Calculated properties

Rb2ThTeO6 (Fm-3m) by r²SCAN → nearest neighbours (Te–O) 1.95 Å, nearest neighbours (Th–O) 2.31 Å, nearest neighbours (Rb–O) 3.01 Å
VBr2·2H2O (#12) by r2SCAN+U+rVV10 → nearest neighbours (O–H) 0.97 Å, nearest neighbours (V–O) 2.11 Å, nearest neighbours (H–Br) 2.37 Å
Nb3Ni2 (#139) by r²SCAN → nearest neighbours (Nb–Ni) 2.61 Å, nearest neighbours (Nb–Nb) 2.84 Å
CsTl3Cl6 (P21/c) by r2SCAN+rVV10 → nearest neighbours (Tl–Cl) 2.60 Å, nearest neighbours (Cs–Cl) 3.33 Å
CuNb12Sn3 (#47) by r²SCAN → nearest neighbours (Nb–Nb) 2.47 Å, nearest neighbours (Nb–Cu) 2.86 Å, nearest neighbours (Nb–Sn) 2.91 Å
Ba2NiZn2 (#166) by r²SCAN → nearest neighbours (Ni–Zn) 2.49 Å, nearest neighbours (Ba–Zn) 3.25 Å
BaLaNiO4 (I4mm) by r2SCAN+U → nearest neighbours (Ni–O) 1.96 Å, nearest neighbours (La–O) 2.44 Å, nearest neighbours (Ba–O) 2.56 Å
BaInPt (#12) by r²SCAN → nearest neighbours (Pt–In) 2.70 Å, nearest neighbours (Ba–Pt) 3.07 Å
Au8Cr2Pd (#71) by r²SCAN → nearest neighbours (Pd–Au) 2.71 Å, nearest neighbours (Cr–Au) 2.73 Å, nearest neighbours (Au–Au) 2.84 Å
MgRhGa (P-62m) by r²SCAN → nearest neighbours (Rh–Ga) 2.47 Å, nearest neighbours (Mg–Rh) 2.73 Å
Be2CsF8V (#148) by r2SCAN+U → nearest neighbours (Be–F) 1.49 Å, nearest neighbours (V–F) 1.94 Å, nearest neighbours (Cs–F) 3.04 Å
AgMnOS (#129) by r²SCAN → nearest neighbours (Mn–O) 2.00 Å, nearest neighbours (Mn–S) 2.38 Å, nearest neighbours (Ag–S) 2.64 Å